Calculations on an O atom (bonded to 3 In and 1 Zn; 2.99 Å from the defect) at an O vacancy holding one H (charge +1; as H on metal; the missing O was bonded to 3 In and 1 Zn; nearest metals Zn at 1.9 Å, In at 2.2 Å, In at 2.3 Å, In at 2.7 Å and Zn at 3.6 Å) in In-Ga-Zn oxide (amorphous, 1:1:2 metal atomic ratio) with LAK on r2SCAN geometries (remark: such values missed their lab check; a learned potential made the glass; includes a lasting rearrangement of the glass) yield a quadrupole coupling C_Q of ¹⁷O of -1.99 MHz.
With rev-vdW-DF2 with spin-orbit coupling, we obtain for a 3-layer stack of BN in Ab Ca Ab stacking (stacking listed bottom to top, anions in uppercase) (remark: not checked against measurements) a mean electrostatic potential at layer 2's atoms minus layer 1's (from the bottom) of -104.2 mV and a mean electrostatic potential at layer 3's atoms minus layer 2's (from the bottom) of 104.2 mV.
Calculations on TaN (P-6m2) (WC-type structure, under a constant hydrostatic tension of 2 GPa, in tension along [0001], other stresses relaxed, stress and strain counted from the hydrostatic state) with RPBE yield a true tensile stress (at 15% tensile strain) of 75.8 GPa.
Calculations on gaseous ZrF2Cl (name: chlorodifluorozirconium) with CCSD(T)//ωB97X-D3(BJ) (remark: not checked against measurements) yield an adiabatic ionization energy of 7.95 eV, a vertical electron affinity of 1.18 eV, an adiabatic electron affinity of 1.24 eV and an anion vertical detachment energy of 1.31 eV.
Calculations on the reaction C3H9Si* + H2O → C3H10OSi + H* at a full inhibitor layer of (dimethylamino)trimethylsilane (bound by SiMe3(NMe2) + H* → SiC3H9* + C2H7N; 3.0 per nm²) on hydroxylated monoclinic ZrO2(-111) with 4.5 bridging OH nm⁻² (1.33 nm² supercell) with r2SCAN+rVV10 (remark: this method missed its lab check on layers' densities and losses; a lower path may exist) yield an activation barrier (from the adsorbed state) of 1.25 eV and a transition-state energy (relative to the separated reactants) of 0.36 eV.
With r2SCAN+rVV10//rev-vdW-DF2, we obtain for the dissociation of Al(CH3CH(CH2)CH3)2(Cp)* into Al(CH3CH(CH2)CH3)(Cp)* and CH3CH(CH2)CH3* on Al/Ni-terminated NiAl(110) (remark: this method puts whole depositions too far uphill) a reaction energy (each species adsorbed separately) of -0.25 eV.
With RPBE, we obtain for the Σ13 (431)[-111] symmetric tilt grain boundary in fcc Al (remark: the same calculation in r2SCAN missed its lab check) a grain boundary energy of 0.471 J/m².
Calculations on In2 cluster on W(110) (lowest-lying isomer found, unreacted with the support) with RPBE (remark: the same calculation in r2SCAN+rVV10 missed its lab check) yield a binding energy per atom against isolated adatoms (positive if bound) of 0.06 eV, an energy to detach one atom as an isolated adatom of 0.12 eV and a binding energy per atom against free atoms (positive if bound) of 2.62 eV.
With HSE06 (partly with r2SCAN force constants) + T-matrix and Boltzmann transport, we obtain for Mg incorporated on the Si sublattice in 3C-CSi (q = -2, no scattering by free electrons or holes) (remark: the same calculation in r2SCAN missed its lab check on dopants that give free carriers; the defect's scattering is probably a little low; may not be converged in the phonon mesh) a threshold defect concentration (lowering the lattice thermal conductivity at 300 K by 10%) of 1.2e+19 cm⁻³ and a threshold defect concentration (lowering the lattice thermal conductivity at 300 K by 50%) of 2.9e+20 cm⁻³.
With ωB97M-V//r2SCAN+rVV10, we obtain for the reaction AlCl2* + F* + SiCl4(g) → AlCl3* + SiFCl3(g) at a top Al atom (originally bonded to 3 N and 3 F) on AlN(0001), with three F for every four top Al atoms (1.33 nm² surface cell) (remark: not checked against measurements; the polar slab has an unscreened field) a reaction energy of the ligand's uptake of -0.54 eV.
With r2SCAN+rVV10 on r2SCAN geometries, we obtain for Ge interstitial in hydrogenated amorphous silicon nitride (a-SiN:H, 20 at.% H) (EF halfway between the valence and conduction band edges) (remark: not checked against measurements; the glass is a bond-switching model; no lower charge was tried; the guest binds to a flaw of the glass in some cells) a most stable charge state of 0.00 e.
Calculations on gaseous Si2H3 (name: disilenyl radical) with PBE0-D3(BJ)//ωB97X-D3(BJ) (remark: not checked against measurements) yield a vertical ionization energy of 8.52 eV, a vertical electron affinity of 2.07 eV and an anion vertical detachment energy of 2.21 eV.
With PBEsol + Boltzmann transport with a constant mean free path, we obtain for CuGeTi (#62) (relaxed using the r2SCAN functional, b the shortest axis and c the longest) (remark: the same calculation in r2SCAN missed its lab check) an apparent carrier density from the size of the mean Hall coefficient at 295 K of 2.60 ×10²² cm⁻³ and a Hall mobility at 295 K per nm of mean free path of 1.24 cm²/(V s).
Calculations on migration of the vanadium interstitial in m-HfO2 (path: the lowest for long-range travel along one line, charge +2) with DFT (PBEsol) (remark: a rival form or path lies close; the supercell may bias an open shell's anisotropy; not checked against measurements) yield a lowest principal value of the saddle's elastic dipole less the ground state's orientation average (positive if it expands the crystal) of 2.5 eV, a middle principal value of the saddle's elastic dipole less the ground state's orientation average (positive if it expands the crystal) of 7.7 eV and a highest principal value of the saddle's elastic dipole less the ground state's orientation average (positive if it expands the crystal) of 26.6 eV.
Calculations on the C(CH2CH3)CH2CH2CH2CH2 ring adsorbed on Al/Co-terminated CoAl(110) with rev-vdW-DF2 (remark: some starts fell apart, so it may be short-lived) yield a net Bader charge on the adsorbate of -0.33 e, a work function change on adsorption (one adsorbate per 0.91 nm²) of -0.79 eV and a highest harmonic wavenumber of the adsorbate of 3009 cm-1.
With LAK on r2SCAN geometries, we obtain for an O atom (bonded to 1 In, 1 Ga and 2 Zn; to 1 Ga and 2 Zn without the defect; 2.83 Å from the defect) at an O vacancy (charge +2; the missing O was bonded to 1 In, 1 Ga and 2 Zn; nearest metals Zn at 2.1 Å, Zn at 2.1 Å, In at 2.4 Å, Ga at 2.6 Å and In at 3.0 Å) in amorphous In-Ga-Zn oxide (In:Ga:Zn = 2:1:3) (remark: such values missed their lab check; a learned potential made the glass) a quadrupole coupling C_Q of ¹⁷O of -2.07 MHz.
With LAK ΔSCF on r2SCAN geometries, we obtain for the O atom (of those within 4 Å) whose 1s level changes most at interstitial H (charge -1) in amorphous oxide of Ga and Zn in the atomic ratio 2:1 (remark: not checked against measurements; a learned potential made the glass; most sites include a lasting rearrangement of the glass; most sites probably have a lower form) a scatter (1σ) of the core-level O 1s binding-energy shift (over 6 sites) of 0.61 eV.
With r2SCAN+rVV10, we obtain for the etch step *MoO2 + *F → MoO2F(g) (the Mo is an adatom, and takes F from the terrace) on Mo(110) + 0.9 F nm⁻² (terrace) (1.12 nm² surface cell) a zero-point correction to the activation barrier of -0.01 eV.
With DFT (r2SCAN), we obtain for a Zn atom (bonded to 5 O; to 4 O without the defect; 3.72 Å from the defect) at an O vacancy holding one H (charge +1; as H on metal; the missing O was bonded to 2 In and 1 Zn; nearest metals In at 1.8 Å, Zn at 1.9 Å, In at 2.1 Å, In at 3.3 Å and Zn at 3.4 Å) in In-Ga-Zn oxide (amorphous, 3:1:1 metal atomic ratio) (remark: such values missed their lab check; a learned potential made the glass; includes a lasting rearrangement of the glass) a quadrupole coupling C_Q of ⁶⁷Zn of -17.0 MHz and a field-gradient asymmetry η of 0.86.
Calculations on cyclo[CH2CH2CH2CH2CH2CH2CHCH] adsorbed on Si-terminated PtSi(011) (axes b < a < c) with rev-vdW-DF2 (remark: this method missed its lab check on binding energies) yield a harmonic free energy of adsorption at 10 Pa (200 °C) of -0.43 eV, a harmonic free energy of adsorption at 10 Pa (300 °C) of -0.14 eV and a harmonic free energy of adsorption at 10 Pa (400 °C) of 0.15 eV.
Calculations on tricarbonyl(cycloheptatriene)molybdenum adsorbed on a full inhibitor layer of aniline (bound by aniline + OH* → C6H6N* + H2O; 4.5 per nm²), less one molecule per cell, on non-crystalline Al2O3 with 7.2 surface OH groups per square nanometer (1.11 nm² supercell) with optB88-vdW//r2SCAN+rVV10 (remark: not checked against measurements; one patch of a glass that a learned potential made; the slab has a lower form) yield a molecular adsorption energy (negative if bound) of -0.86 eV.
Calculations on the gas-phase reaction Al(N(CH3)2)Br2 → AlHBr2 + CH3NCH2 with RPBE//PBE0-D3(BJ) (remark: the same calculation in ωB97M-V missed its lab check on main-group barriers) yield an activation enthalpy at 298 K (one step) of 145.3 kJ/mol.
With PBEsol ΔSCF on r2SCAN geometries, we obtain for Ge on B's site in cubic BAs (F-43m) (charge +1, atom: B with 4 As at 2.05 to 2.08 Å, 3.4 Å from the defect) (remark: such values missed their lab check, which had only other elements) a core-level B 1s binding-energy shift (relative to the perfect crystal) of 0.43 eV.
With PBEsol on rescaled r2SCAN geometries, we obtain for (111) cleavage through a layer of substitutional In on Si sites in Si (#227) (Γ_In = 1.95 nm⁻² (1 per 4 primitive 2D cells), cell charge q = 0, cleaved between atomic planes spaced by 2.36 Å) (remark: not checked against measurements; may depend on the slab's thickness; less certain, as the guest may lift the face's reconstruction) a change in the relaxed work of separation per In atom (its segregation energy from the crystal to the new surface, negative if it embrittles) of -1.32 eV, a relative change in the relaxed work of separation (from the pure crystal's) of -14.5 % and a relaxed work of separation (both faces together) of 2.42 J/m².